| compound | symmetry | method | result |
|---|---|---|---|
| scandium hafnium nitride (ScHf5N6) | C2/m | DFT (r2SCAN) | r2SCAN plasma frequency 7.52 eV; ρ(300 K) for 8 nm × 8 nm wire from r2SCAN 27.2 micro-ohm cm; r2SCAN electron-phonon resistivity at 77 K in the Ziman approximation 1.88 micro-ohm cm; r2SCAN Drude scattering time τ at 300 K 5.4 fs; temperature coefficient of the phonon-limited resistivity at 300 K 0.423 % per K; resistivity anisotropy ρ_max/ρ_min (r2SCAN) 1.21 |
| purple plague (AuAl2) | Fm-3m | DFT (r2SCAN) | r2SCAN plasma frequency 7.72 eV; ρ(300 K) for 8 nm × 8 nm wire from r2SCAN 17.5 micro-ohm cm; r2SCAN electron-phonon resistivity at 77 K in the Ziman approximation 0.75 micro-ohm cm; electron mean free time in the Drude model at 300 K 13.7 fs; phonon-limited temperature coefficient of resistivity α (r2SCAN, 300 K) 0.388 % per K; resistivity anisotropy ρ_max/ρ_min (r2SCAN) 1.00 |